First-principles data

* In2AsSb (space group P-4m2): DFT-PBE mean atomic volume 33.3 Å3/atom
* Ni3Pd3CoMn (space group P-4m2, #115), [001] axis strained uniaxially by -2%: DFT-PBEsol mean atomic volume 12.4 Å3/atom